Computed values

| formula | space group | theory | result |
|---|---|---|---|
| FeMgAc2O6 | C2/m | r²SCAN+U | number of electrons in occupied 2p states per O atom 4.9; band center ε_2p − E_VBM of occupied O states -2.60 eV |
| PaBaS3 | Pnma | r²SCAN+rVV10 | number of electrons in occupied 5p states per Ba atom 6.0; band center ε_5p − E_VBM of occupied Ba states -13.87 eV; number of electrons in occupied 6d states per Pa atom 2.4; number of electrons in occupied 5f states per Pa atom 1.9; band center ε_5f − E_VBM of occupied Pa states -1.32 eV; number of electrons in occupied 3p states per S atom 4.8 |
| RhPd2S2 | Ibam | r²SCAN | number of electrons in occupied 4d states per Pd atom 9.2; palladium 4d band centre (filled states only, Fermi level at zero) -3.02 eV; number of electrons in occupied 4d states per Rh atom 8.1; rhodium 4d band centre (filled states only, Fermi level at zero) -3.66 eV; number of electrons in occupied 3p states per S atom 4.3; sulfur 3p band centre (filled states only, Fermi level at zero) -5.50 eV |
| ZrMg2Sc4 | Cmmm | r²SCAN | number of electrons in occupied 3d states per Sc atom 1.9; scandium 3d band centre (filled states only, Fermi level at zero) -0.93 eV; number of electrons in occupied 4d states per Zr atom 3.3; zirconium 4d band centre (filled states only, Fermi level at zero) -1.11 eV |
| Y2GaSn2 | C2/m | r²SCAN | number of electrons in occupied 5s states per Sn atom 1.3; tin 5s band centre (filled states only, Fermi level at zero) -7.84 eV; number of electrons in occupied 5p states per Sn atom 2.9; tin 5p band centre (filled states only, Fermi level at zero) -2.81 eV |
| RbIO2F2 | Pca21 | r²SCAN | number of electrons in occupied 2p states per F atom 5.6; band center ε_2p − E_VBM of occupied F states -3.07 eV |
| Cd2AgKBr6 | C2/c | r²SCAN+rVV10 | number of electrons in occupied 4p states per Br atom 5.6; band center ε_4p − E_VBM of occupied Br states -1.92 eV |
| Bi6IrRu | C2/m | r²SCAN+rVV10 | number of electrons in occupied 6p states per Bi atom 3.1; bismuth 6p band centre (filled states only, Fermi level at zero) -2.54 eV |
| Y5O4F7 | Aea2 | r²SCAN | number of electrons in occupied 4d states per Y atom 1.1; band center ε_4d − E_VBM of occupied Y states -2.98 eV; number of electrons in occupied 2p states per O atom 4.9; band center ε_2p − E_VBM of occupied O states -1.34 eV; number of electrons in occupied 2p states per F atom 5.6; band center ε_2p − E_VBM of occupied F states -4.04 eV |
| InPt4Ba2Sb3 | P-4m2 | r²SCAN | number of electrons in occupied 5p states per Ba atom 6.0; barium 5p band centre (filled states only, Fermi level at zero) -13.47 eV; number of electrons in occupied 5d states per Pt atom 9.2; platinum 5d band centre (filled states only, Fermi level at zero) -3.32 eV; number of electrons in occupied 5s states per In atom 1.4; indium 5s band centre (filled states only, Fermi level at zero) -5.73 eV |
| Pd20Sb7 | R-3 | r²SCAN | number of electrons in occupied 4d states per Pd atom 9.4; palladium 4d band centre (filled states only, Fermi level at zero) -2.94 eV; number of electrons in occupied 5s states per Sb atom 1.5; antimony 5s band centre (filled states only, Fermi level at zero) -10.38 eV; number of electrons in occupied 5p states per Sb atom 3.2; antimony 5p band centre (filled states only, Fermi level at zero) -4.51 eV |
| Be4CdTe5 | I-4m2 | r²SCAN+rVV10 | number of electrons in occupied 4d states per Cd atom 10; band center ε_4d − E_VBM of occupied Cd states -8.74 eV; number of electrons in occupied 5s states per Te atom 1.5; band center ε_5s − E_VBM of occupied Te states -11.38 eV; number of electrons in occupied 5p states per Te atom 4.3; band center ε_5p − E_VBM of occupied Te states -2.86 eV |